DFT results

the aqueous cleavage of the Ge-Si bond of Ge(OH)3-SiH3 (a cluster model of SiGe) by water (helped by NH3), 3 further explicit waters, etchant at 1 mol/L, associative path by PBE0-D3(BJ)/SMD//B3LYP-D4 (remark: this method missed its lab check) -> Gibbs energy of the reactant complex relative to the separated reactants (25 °C) 15.3 kJ/mol, Gibbs energy of the first transition state relative to the separated reactants (Ge-O forms and H transfer, 25 °C) 38.9 kJ/mol, Gibbs energy of the first intermediate relative to the separated reactants (adduct, 25 °C) 39.1 kJ/mol, Gibbs energy of the second transition state relative to the separated reactants (Ge-Si breaks, 25 °C) 114.8 kJ/mol, Gibbs energy of the second intermediate relative to the separated reactants (with the bond broken and a new group on the center, 25 °C) 105.5 kJ/mol, Gibbs energy of the third transition state relative to the separated reactants (H transfer, 25 °C) 107.8 kJ/mol
the aqueous cleavage of the Si-C bond of Si(OH)2F-CH3 (a cluster model of a low-k organosilicate) by F⁻ with NH4⁺, 3 further explicit waters, etchant at 1 mol/L, its parts already together, associative path by ωB97M-V/SMD//B3LYP-D4 (remark: this method missed its lab check) -> Gibbs energy of the reactant complex relative to the separated reactants (25 °C) 11.3 kJ/mol, Gibbs energy of the first transition state relative to the separated reactants (Si-F forms, 25 °C) 33.1 kJ/mol, Gibbs energy of the intermediate relative to the separated reactants (adduct, 25 °C) 18.7 kJ/mol, Gibbs energy of the second transition state relative to the separated reactants (Si-C breaks and H transfer, 25 °C) 169.0 kJ/mol, Gibbs energy of the product complex relative to the separated reactants (25 °C) -87.0 kJ/mol
aqueous-phase Hf–O bond scission by HF + H$_3$O⁺ in the HfO$_2$ model cluster Hf(OH)F$_2$-OHf(OH)$_3$, via initial addition of the incoming ligand to the metal, 1 M etchant as a preformed complex, 3 added explicit waters by PBE0-D3(BJ)/SMD//B3LYP-D4 (remark: this method missed its lab check; includes the metal's uptake of water; the metal may hold too few waters; forms with a further bridge, which can be much lower, were left out) -> Gibbs energy of the reactant complex relative to the separated reactants (25 °C) -138.6 kJ/mol, Gibbs energy of the first intermediate relative to the separated reactants (with the bond whole and a new group other than water on the metal, 25 °C) -167.5 kJ/mol, Gibbs energy of the second transition state relative to the separated reactants (2 H transfers, 25 °C) -128.7 kJ/mol, Gibbs energy of the second intermediate relative to the separated reactants (with the bond whole and a new group other than water on the metal, 25 °C) -176.9 kJ/mol, Gibbs energy of the third transition state relative to the separated reactants (Hf-O breaks, 25 °C) -113.7 kJ/mol, Gibbs energy of the product complex relative to the separated reactants (25 °C) -161.8 kJ/mol
Sn–N hydrolysis step in wet etching of surface-oxidized tin nitride by aqueous acid (H$_3$O⁺ on the Sn(OH)$_3$-NHSn(OH)$_3$ cluster), hydrolysis reaction, 3 additional explicit waters, etchant concentration 1 mol/L by r2SCAN-D4/SMD//B3LYP-D4 (remark: this method missed its lab check; includes the metal's uptake of water; the metal may hold too few waters; forms with a further bridge, which can be much lower, were left out) -> Gibbs energy of the reactant complex relative to the separated reactants (25 °C) -123.5 kJ/mol, Gibbs energy of the product complex relative to the separated reactants (25 °C) -150.6 kJ/mol
reaction in water in which H$_2$O$_2$, acting with the H$_3$O⁺ cation, oxidizes the In–P bond of In(OH)$_2$(H$_2$O)-PH$_2$ (a molecular model of InP), 3 additional explicit water molecules, 1 M preassociated etchant, stepwise oxidation by ωB97M-V/C-PCM//B3LYP-D4 (remark: this method missed its lab check; includes the metal's uptake of water; the metal may hold too few waters) -> Gibbs energy of the reactant complex relative to the separated reactants (25 °C) -82.8 kJ/mol, Gibbs energy of the second transition state relative to the separated reactants (In-O forms, 25 °C) -384.7 kJ/mol, Gibbs energy of the third transition state relative to the separated reactants (In-O forms and In-P breaks, 25 °C) -374.1 kJ/mol
aqueous cleavage of the Si-O bond of Si(OSiH$_3$)$_2$F-OSiH$_3$ (a cluster model of SiO$_2$) by water (helped by acetic acid), extra explicit waters: 3, etchant: 1 M, mechanism: associative by r2SCAN-D4/SMD//B3LYP-D4 (remark: this method missed its lab check) -> Gibbs energy of the reactant complex relative to the separated reactants (25 °C) 30.8 kJ/mol, Gibbs energy of the first transition state relative to the separated reactants (Si-O forms, 25 °C) 47.8 kJ/mol, Gibbs energy of the intermediate relative to the separated reactants (adduct, 25 °C) 35.1 kJ/mol, Gibbs energy of the second transition state relative to the separated reactants (Si-O breaks and 2 H transfers, 25 °C) 54.1 kJ/mol, Gibbs energy of the product complex relative to the separated reactants (25 °C) 30.0 kJ/mol